Simulation summary

When KNO2 (phase not stated) is measured, the formation enthalpy is -370.3 kJ/mol (298 K). We ran DFT-HSE06 on potassium nitrite (KNO2) (Imm2, No. 44) and found that its formation enthalpy is -0.93 eV per atom.